Crystal, Space group, Case, Theory, Average distance from Cd to its 4 nearest neighbors [Å]
BeMgCdSSe2, "Pmm2, orthorhombic", "SL with (m, n) = (1, 1)", HSE, 2.599
Mg2Cd2SSe3, "Cm, monoclinic", -, HSE, 2.626